Calculated properties

MgZn₂Ti₂Nb₂O₁₂ in R3̄; HSE06; V/N 10.9 A^3/atom
LuNi₂O₄ in Fd3̄m; r2SCAN; smallest principal plasma frequency ħω_p 1.64 eV; principal plasma energy ratio ħω_p,mid/ħω_p,max 1; flat-surface solar absorptance 75 %; daylight transmittance at a film thickness of 10 nm 79 %; quasi-static Q_LSPR (−ε_1/ε_2) at 633 nm 0.00; reflectance at 633 nm 15 %
Zn₂NF in Pna2₁; r2SCAN; piezoelectric d coefficient for hydrostatic loading 9.1 pC/N; lowest principal piezoelectric d coefficient (E ∥ polar axis) -0.1 pC/N; highest piezoelectric charge constant in shear 5.4 pC/N
Ba₄SrO₄ in I4mm; r2SCAN; smallest principal plasma frequency ħω_p 1.26 eV; principal plasma energy ratio ħω_p,mid/ħω_p,max 1; flat-surface solar absorptance 75 %; daylight transmittance at a film thickness of 200 nm 7 %; quasi-static Q_LSPR (−ε_1/ε_2) at 555 nm 0.00; reflectance at 555 nm 12 %
CuAu₃Ga₄Al₄ in P4̄3m; r2SCAN; principal plasma energy ratio ħω_p,mid/ħω_p,max 1; flat-surface solar absorptance 31 %; daylight transmittance at a film thickness of 10 nm 35 %; quasi-static Q_LSPR (−ε_1/ε_2) at 633 nm 0.32; reflectance at 633 nm 48 %; reflectance difference between polarizations at 633 nm 0 points
SrBiFeTiO₆ in R3; r2SCAN+U; shear elastic modulus 66 GPa; modulus of elasticity 167 GPa
Nb2AsSe2 in P63/mmc; r2SCAN; E_form -0.92 eV per atom
Cd₂SiO₄ in R3̄; r2SCAN0; computed E_g 4.57 eV
Ti₃AsSe₂ in P6̄m2; r2SCAN+rVV10 (remark: the magnetic order is undecided); magnetic moment per atom 0.09 Bohr magnetons per atom
CaCu3Se3 in P63/mmc; r2SCAN, for the best-conducting or the mean polarisation; energy ħω_pl of the lowest plasma resonance (highest-conductivity or mean polarisation) 1.50 eV
Co₄Ni₄Cu in I4/mmm; phonons alone in PBEsol, with the spins held in order, at 300 K; resistivity due to electron-phonon scattering at 300 K 2.38 μΩ-cm; phonon-limited electron MFP at 300 K 61.1 nm
Co21Ge2B6 in Fm-3m; r2SCAN+DMFT at 600 K with a fixed double counting, paramagnetic, with an assumed rate for phonons; ρ_DMFT(600 K) 80 μΩ-cm